DFT results

With PBE, we obtain for SrLuInBr6 in P-31c a magnetic moment per atom of 0.00 Bohr magnetons per atom.